Fe2C [Pbcm], (010) surface, 4.9 Å film / r²SCAN / nearest-neighbor distance averaged over all atoms 1.887 Å / vertical distance between the film's topmost and bottommost nuclei 4.226 Å / minimum nearest-neighbour distance 1.830 Å
Y6Rh5Ga [C2/m, #12], neutral C in an interstitial position, 24-atom host supercell, chemical potentials taken from the elemental phases / r2SCAN+D3(BJ) (remark: doubtful: it includes the strain energy of another functional's geometry) / formation enthalpy 0.60 eV
MgTaRh2 [P4/mmm, #123], Hf substitutional on Ta, substitution level 1/8 / PBEsol / density of states within about 0.4 eV of the Fermi energy 0.763 states/eV per atom
Nb2RuCo3 [P6_3/mmc, #194] / HSE06 (remark: doubtful: it includes the strain energy of another functional's geometry) / ΔH_f -0.06 eV atom⁻¹